First-principles data

Calculations on CuZn2AlS4 in I-4 with PBEsol yield a low-frequency dielectric constant of 9.
Calculations on BiCu4In4Sb3 in No. 215 with PBEsol yield a lowest optical phonon frequency at Γ (imaginary shown as negative) of 51.21 cm⁻¹.
Calculations on Mg2Ge3O8 in No. 12 with OFR2 yield a cell volume per atom of 10 Å³/atom.
With r²SCAN, we obtain for AuPtNb2 in No. 65 an electron-phonon coupling constant λ of 0.396 and an electron mean free path (EMFP) at 300 K of 8.284 nm.